First-principles data

amorphous HfO2 with 6.7 OH per 100 Å² of surface, reaction OH* + EtSH → SEt* + H2O (EtSH = ethanethiol), supercell area 1.19 nm², p_gas = 10 Pa; transition-state theory on HSE06-D3(BJ)//r²SCAN+rVV10 (remark: r2SCAN+rVV10 missed its lab check on sticking probabilities; an approximate top, which may be no true saddle; one patch of a glass that a learned potential made); log10 of the net rate per site in s⁻¹ at 150 °C, ignoring competing reactions: 4.2; log10 of the net rate per site in s⁻¹ at 250 °C, ignoring competing reactions: 4.1; log10 of the net rate per site in s⁻¹ at 350 °C, ignoring competing reactions: 3.9; log10 of the net rate per site in s⁻¹ at 450 °C, ignoring competing reactions: 3.7
α-quartz SiO2(0001) with 9.7 OH per nm² before adsorption, all in geminal Si(OH)2 pairs, after taking up 4.2 HCl per nm², 1.44 nm² slab cell; r²SCAN+rVV10; number of back bonds broken in the simulation cell: 0.0
amorphous InGaO_x (In/Ga = 1/1), O atom (bonded to 2 In and 2 Ga; 3.30 Å from the defect) at interstitial H (charge +1; as a hydroxyl; nearest metals Ga at 2.4 Å, In at 2.6 Å, Ga at 2.9 Å, In at 3.0 Å and In at 3.2 Å); r²SCAN (remark: not checked against measurements; a learned potential made the glass; without the cell's charged background, about 0.2 eV higher per unit of positive charge; with the core hole its sign may differ); initial-state O 1s binding energy relative to the average for oxygen in the defect-free film: 0.27 eV; change in the atom's initial-state O 1s binding energy on introducing the defect: 0.42 eV
clean (0001) facet of α-phase Al2O3, ordered monolayer of the alcohol C8H18O (R-OH → RO* + H*, R = octyl, H* on a surface anion), 2.56 × 10¹⁴ molecules/cm², 1 per cell; optB88-vdW on rev-vdW-DF2 geometries (remark: not checked against measurements); monolayer formation energy per molecule from the uncoated substrate and the vapor (negative values favorable): -2.60 eV
hydroxylated monoclinic ZrO2(-111), with 4.5 bridging OH per nm², surface Zr atom (bonded to 6 O, and to F of the adsorbate; 1.5 Å below the adsorbate-free surface's top heavy atom) beside reacted XeF2 (split into Xe (with no bond to the surface) and 2 × F (on Zr)), coverage 0.75 per nm²; r²SCAN ΔSCF on r²SCAN+rVV10 geometries (remark: its lab check passed, but had no case like this; its calibration, in a metal, may not carry over; other products may be lower; less sure for a transition metal in a compound); Zr 3d5/2 core ionization energy (relative to the vacuum level of the surface with no adsorbate, calibrated using one experimental peak): 185.98 eV
B3 aluminium antimonide, S substitutional on Sb (S_Sb); DD-RSH-CAM (remark: spin-orbit coupling matters here, and is left out; this method missed its lab check); (+1/0) charge transition level above the VBM: 1.47 eV; (+1/0) charge transition level below the CBM: 0.32 eV; vs measured: AlSb (zinc-blende, F-43m): defect level below the conduction band 146.5 meV, or 0.1465 eV (single crystal, for S, 10 K, donor, substitutional on Sb site; optical transition plus effective-mass 2P± binding energy, infrared absorption)
Ge-doped m-Hf0.5Zr0.5O2 (P21/c), 9.38 cat% Ge, σ = 0, single SQS configuration, Zr15Hf14Ge3O64; r²SCAN+rVV10 (remark: not checked against measurements); min(a_pc, b_pc, c_pc): 5.093 angstrom; middle pseudocubic lattice parameter: 5.108 angstrom; longest edge of the pseudocubic cell: 5.349 angstrom
HfO2 (Pca2₁) doped with Ti at 12.5% of the cation sublattice, (001)-oriented film, ε = 0% (biaxial), one Hf28Ti4O64 special quasirandom structure, monodomain, x1 along the long cell axis, x3 along P referenced to fluorite; LDA (remark: not checked against measurements); clamped-film piezoelectric coefficient d33,f along the film normal: -4.07 pm/V
one Rh atom on free-standing nanoporous graphene with a pore made by removing one carbon hexagon, its 6 rim atoms replaced by N, adatom at its adsorption site, supercell with 66 sheet atoms; r²SCAN+rVV10; work function of the atom-bearing side: 4.08 eV
the reaction CH2CHCH2* → CH2CCH2* + H* on Si-terminated IrSi(011) (axes b < a < c); optB88-vdW//rev-vdW-DF2 (remark: the same calculation in rev-vdW-DF2 missed its lab check); transition-state energy relative to the adsorbed reactant: 1.47 eV
bare NiAl(110), C atom (bonded to 3 H and Si; one of 3 alike) of intact adsorbed SiMe3F, coverage 1.08 per nm²; r²SCAN ΔSCF on r²SCAN+rVV10 geometries (remark: its lab check passed, but had no case like this; the hole is probably overscreened in this small cell); C 1s XPS peak position on a Fermi-referenced binding-energy scale calibrated with one measured line: 284.89 eV
Cu substituting for one Si atom at a depth of 0.4 Å in Si-terminated TaSi2(10-12); rev-vdW-DF2 (remark: this method missed its lab check on pure metals); substitutional formation energy E_form (Cu supplied by solid copper, Si removed to solid silicon): 1.22 eV; energy change on moving the impurity to this site from an equivalent site 4.2 Å below the surface: -0.06 eV